First-principles data

[DFT-HSE06] cubic GaAs, Ga-site vacancy complexed with Te replacing As, charge 0, spin 1, about C3v symmetry, nucleus: Te with 3 Ga at 2.64 Å, part of the defect, 3.68 Å from the atom with the most spin (remark: the ground state is unsure; probably depends on the cell's size): Voronoi spin population of the atom = 0.016 electrons, integrated s spin density inside the atomic PAW sphere = -0.001 electrons, integrated p spin density inside the atomic PAW sphere = 0.010 electrons, d contribution to the site's PAW-sphere spin magnetisation = 0.003 electrons